1. bare (110) face of tungsten, reaction Mo(CO)6 → Mo(CO)5* + CO* at a full inhibitor layer of bis(dimethylamino)dimethylsilane (bound by SiMe2(NMe2)2 → SiC4H12N* + C2H6N*; 1.3 per nm²), less one molecule per cell,, A = 1.48 nm² per cell: r2SCAN+rVV10 (remark: not checked against measurements) energy of the adsorbed products relative to the separated reactants -5.86 eV
2. OH-terminated amorphous SiO2 (4.1 OH nm⁻²), reaction O-H* + Mo(PhEt)2 → O-Mo(PhEt)(PhEt·H)* (Mo(PhEt)2 = bis(ethylbenzene)molybdenum) at a full inhibitor layer of bis(dimethylamino)dimethylsilane (bound by SiMe2(NMe2)2 + H* → SiC4H12N* + C2H7N; 2.1 per nm²), less one molecule per cell,, A = 1.45 nm² per cell: rev-vdW-DF2//r2SCAN+rVV10 (remark: not checked against measurements; one patch of a glass that a learned potential made; the reference layer relaxed to a lower form; the slab has a lower form) energy of the adsorbed products relative to the separated reactants 0.05 eV
3. OH-terminated amorphous Al2O3 (7.2 OH nm⁻²), reaction [C4H12NSi]* + Mo(cht)(CO)3 → [C4H12NSi]Mo(cht)(CO)2* + CO (Mo(cht)(CO)3 = tricarbonyl(cycloheptatriene)molybdenum) at a full inhibitor layer of bis(dimethylamino)dimethylsilane (bound by SiMe2(NMe2)2 + H* → SiC4H12N* + C2H7N; 1.8 per nm²), A = 1.11 nm² per cell: r2SCAN+rVV10 (remark: not checked against measurements; one patch of a glass that a learned potential made; the slab has a lower form) energy of the adsorbed products relative to the separated reactants 0.89 eV, ΔE_r for non-interacting reactants going to non-interacting products 1.09 eV
4. bare (111) face of copper, reaction [C4H9O3P]H* + Hf(OtBu)4 → [C4H9O3P]Hf(OtBu)3* + tBuOH (Hf(OtBu)4 = tetrakis(tert-butoxo)hafnium) at a full inhibitor layer of butylphosphonic acid (bound by BuPO3H2 → PC4H10O3* + ½ H2; 5.4 per nm²), less one molecule per cell,, A = 1.48 nm² per cell: optB88-vdW//r2SCAN+rVV10 (remark: not checked against measurements; a chelated product may be lower; a product has no bond to the surface, and might desorb; the reference layer relaxed to a lower form; the separated products may be too high) ΔE_r for non-interacting reactants going to non-interacting products 1.04 eV
5. a-Si:H with 10 at.% H (H12Si108 model), reaction Si-H + H2O → Si-OH + H2 of one molecule with one Si-H bond, at one 1.49 Å bond picked as typical, with the attacked Si bonded to H at 1.49, H at 1.49, Si at 2.34 and Si at 2.36 Å, and the leaving H to 1 Si: r2SCAN+rVV10 (remark: this method missed its lab check on reaction energies; a learned potential made the glass; some cells of the glass have a lower form) reaction energy E_rxn (w.r.t. the isolated molecule and bare glass, by-product outgassed, negative if downhill) -0.61 eV
6. wurtzite-structure (B4) CoO(0001) with 5.7 bridging OH per nm², standing in for the native oxide of cobalt, reaction HfCl4 → HfCl3* + Cl*, A = 1.40 nm² per cell: rev-vdW-DF2//r2SCAN+rVV10 (remark: not checked against measurements; this method nearly closes the oxide's gap) reaction energy from the separated reactants to the adsorbed products, with the surface annealed -3.07 eV
7. CCHCHCC* dissociation into CHCHCC* and C* on Mo(111): rev-vdW-DF2 (remark: not checked against measurements) surface reaction energy ΔE, each adsorbate in its own cell 0.14 eV
8. bare (0001) face of ruthenium, reaction SiMe2(nOct)(NMe2) → SiMe2(nOct)* + NMe2* (SiMe2(nOct)(NMe2) = (dimethylamino)dimethyl(octyl)silane), A = 1.57 nm² per cell: RPBE//r2SCAN+rVV10 (remark: not checked against measurements) reaction energy from the separated reactants to the adsorbed products, with the surface annealed 0.96 eV
9. Si(100)-(2×1) surface with every surface dimer terminated by one F per atom, etch step (*Ge)2SiF2 + F2(g) → (*Ge)SiF3 + *GeF (F2 breaking the Si-Ge back bond; once the site has reacted with 1 F2; Ge in place of three of the site's Si neighbours), surface area of 1.18 nm² per cell: HSE06-D3(BJ)//r2SCAN+rVV10 (remark: not checked against measurements) reaction energy relative to the separated reactants, at the most favorable site found -6.89 eV
10. the reaction Ti(CH3)(Cp)* → Ti(CH3)* + (Cp)* on N/Ti-terminated TiN(100): optB88-vdW//rev-vdW-DF2 (remark: this method puts whole depositions too far uphill) surface reaction energy ΔE, each adsorbate in its own cell 1.88 eV
11. scission of AlH2Br* into AlHBr* and H* on γ-TiAl(110) terminated by Al: optB88-vdW//rev-vdW-DF2 (remark: this method puts whole depositions too far uphill; a bond is so stretched that an adsorbate may be little more than its pieces) surface reaction energy ΔE, each adsorbate in its own cell -0.26 eV
12. bare monoclinic ZrO2(001), etch step HBr(g) → Br (on 2 Zr) + H (on 1 O) (HBr splitting its H-Br bond, starting over Zr and O), 1.07 nm² cell: HSE06-D3(BJ)//r2SCAN+rVV10 (remark: not checked against measurements; the surface is metastable, as it has a lower form) ΔE_rxn from isolated reactants to product -2.49 eV
13. *Ni(CO)4 decomposition to *Ni(CO)3 + *CO over the Ni/Si-terminated (010) facet of NiSi (lattice constants b < a < c): optB88-vdW//rev-vdW-DF2 (remark: this method puts whole depositions too far uphill) surface reaction energy ΔE, each adsorbate in its own cell -0.82 eV
14. Si0.5Ge0.5(100)-(2×1), with one Cl on each dimer atom, etch step (*Si)SiCl3 + HCl(g) → *SiH + SiCl4(g) (HCl breaking the last Si-Si back bond; once the site has reacted with 2 Cl2), 1.22 nm² cell: HSE06-D3(BJ)//r2SCAN+rVV10 with a ωB97M-V cluster correction (remark: not checked against measurements; includes the strain of a crowded layer; one random arrangement of the alloy; other bonds change too) energy change of reaction, separated reactants to products after desorption -2.66 eV, reaction energy with products still adsorbed, relative to the separated reactants -3.02 eV, E_des of the gaseous product 0.36 eV
15. the reaction N2H4* → NH2NH* + H* on Rh(111) precovered with 6.0 Cl per nm², 1.01 nm² cell: r2SCAN+rVV10//rev-vdW-DF2 (remark: not checked against measurements; the slab's lower magnetic state isn't used) surface reaction energy ΔE, each adsorbate in its own cell 0.26 eV
16. amorphous-phase La2O3, reaction La-O + HF → La-F + H-O of one molecule with one La-O bond, for one 2.36 Å La–O bond chosen for its low-energy transition state, attacked La coordinated by 6 O, leaving O by 3 La, La–O–La angles 106° and 106° to that bond: rev-vdW-DF2 on r2SCAN+rVV10 geometries (remark: the same calculation in r2SCAN+rVV10 missed its lab check on reaction energies; a learned potential made the glass; other bonds change too; the search is unsure in glasses with a metal; the molecule falls apart with no barrier; the attacked bond doesn't fully break) product-state energy with the free molecule plus empty glass as the zero of energy (negative = more stable) -2.33 eV